DFT results

- ordered Na<sub>0.5</sub>Li<sub>0.5</sub>ScO<sub>2</sub> (R-3m, #166): HSE06 hybrid DFT calculated E<sub>gap</sub> 5.8 eV
- (110)-oriented YRu surface (Pm-3m, #221): GGA-PBE work function φ 3.7 eV